As vacancy near the interface of pseudomorphic In0.5Ga0.5As on InP(001), z = 3.7 Å into In0.5Ga0.5As, with z = 0 at interface 1, site surrounded by 2 Ga and 2 In nearest neighbours
functional: HSE
remark: one site in one model; one charge is only metastable; the defect moves or rebonds away from this site; not converged with the cell's size; this method missed its lab check
-2/-3 trap level above the InP valence band edge: 1.41 eV
trap depth below the InP conduction band edge, -2/-3 transition: -0.08 eV

In dangling bond (backed by two P and one O) with Si in place of the In near the interface of Al2O3 on In-terminated InP(001), bottom cation-terminated (001) InP/Al2O3 interface #2, site 0.3 Å into InP
functional: HSE
remark: one site in one model; the defect moves or rebonds away from this site; this method missed its lab check
+2/+1 trap level above the InP valence band edge: 1.06 eV

interstitial hydrogen near the interface of a HfO2 layer on In-terminated InP(001), 6.2 Å into the InP from interface 2, the lower cation-terminated (001) face of InP against HfO2, bonded to 1 P at charge +1, bonded to 1 In at charge -1
functional: HISS
remark: one site in one model; one charge is only metastable; its depth differs with its charge; the same calculation in HSE06 missed its lab check
+1/0 trap level above the InP valence band edge: 1.97 eV